With optPBE-vdW, we obtain for PdGeTe (Pmn21) a formation energy from the elements of -0.3 eV per atom.

With MACE-MPA-0+D3(BJ) (machine-learned potential), we obtain for Hg3As2I2 (C2/m) a softest optical mode frequency at q = 0 (negative if unstable) of 28.96 1/cm.

Calculations on Au2Cu (P4/nmm) with PET-MAD-S 1.6 (machine-learned potential) yield a volume per atom of 16 Å³/atom.

Calculations on V4C2AsSe (P-6m2) (lattice fixed to that of Ti4C2AsSe) with r2SCAN yield a DOS within ~0.2 eV of E_F of 0.788 states/eV per atom.